{"compound": "hydroxylated (1̄11) surface of monoclinic HfO₂ with terminal and bridging OH coverages of 2.3 and 2.3 nm⁻², respectively", "system": "reaction Ru(tmm)(CO)3 → RuC7H6O3* (in which the surface's O-H bond parts; Ru(tmm)(CO)3 = tricarbonyl(trimethylenemethane)ruthenium), 1.31 nm² periodic slab, gas held at 10 Pa", "method": "transition-state theory on optB88-vdW//r2SCAN+rVV10", "remark": "r2SCAN+rVV10 missed its lab check on sticking probabilities; the product can fall back, so it assumes a further step that takes 1 s", "log10 of the net rate per site in s⁻¹, ignoring competing reactions (150 °C)": -6.8, "log10 of the net rate per site in s⁻¹, ignoring competing reactions (250 °C)": -8.4, "log10 of the net rate per site in s⁻¹, ignoring competing reactions (350 °C)": -9.5, "log10 of the net rate per site in s⁻¹, ignoring competing reactions (450 °C)": -10.2}
{"compound": "β-Si3N4(0001) with 6.0 OH and 6.0 NH per nm², carrying the product of O-H* + Mo(PhEt)2 → O-Mo(PhEt)(PhEt·H)*", "system": "reaction Mo(PhEt)(PhEt·H)* + H2 → MoH(PhEt)* + PhEt·H2, 1.50 nm² cell", "method": "HSE06-D3(BJ)//r2SCAN+rVV10", "remark": "not checked against measurements; the reference surface relaxed to a lower form; the slab has a lower form; the surface rearranged as it relaxed", "reaction energy (from the separated reactants to the adsorbed products) [eV]": 0.48, "reaction energy (from the separated reactants to the separated products) [eV]": 0.79, "desorption energy of the gaseous product [eV]": 0.30}